Computed values

[DFT (r2SCAN)] BaGeF6 (R-3m): mean Bader basin volume (Ba) = 25.5 Å³, mean Bader basin volume (Ge) = 5.3 Å³, mean Bader basin volume (F) = 13.8 Å³
[r2SCAN+U+rVV10] monoclinic Sn2VF8 (C2/m): volume = 15.0 Å³/atom
[DFT (r2SCAN)] triclinic Sr3Ga4O9 (P-1): elastic constant (C24) = -6.5 GPa, elastic constant (C25) = -10.9 GPa, elastic constant (C26) = 3.4 GPa, elastic constant (C34) = -7.6 GPa, elastic constant (C35) = 6.1 GPa, elastic constant (C36) = -3.2 GPa
[r2SCAN with spin–orbit coupling] orthorhombic K3AgO2 (Pnnm): valence spin splitting = 0.00 meV, valence spin splitting coefficient α = 0.00 eV Å, conduction spin splitting = 0.00 meV, conduction spin splitting coefficient α = 0.00 eV Å
[r2SCAN+rVV10] triclinic C4H12N2O8P2Zn2 (P-1): elastic constant (C44) = 25.8 GPa, elastic constant (C55) = 20.2 GPa, elastic constant (C66) = 22.4 GPa, elastic constant (C14) = -11.0 GPa, elastic constant (C15) = 4.9 GPa, elastic constant (C16) = 2.9 GPa
[r2SCAN+rVV10] C12H32Se2Si4 (P-1): distance to the next valence band = 0.51 eV
[r2SCAN+rVV10] Ba2SrPt4Sb3 (P-4m2): field gradient Vzz (Ba) = -5.55 ×10²¹ V/m², field gradient's asymmetry (Ba) = 0.76, quadrupole coupling size (Ba) = 31.7 MHz, highest NQR line (Ba) = 17.3 MHz, field gradient Vzz (Sr) = 9.37 ×10²¹ V/m², field gradient's asymmetry (Sr) = 0.00
[DFT (r2SCAN)] Ti4VIr3 (Pmmm): mean Bader basin volume (Ti) = 9.6 Å³, mean Bader basin volume (V) = 13.9 Å³, mean Bader basin volume (Ir) = 21.8 Å³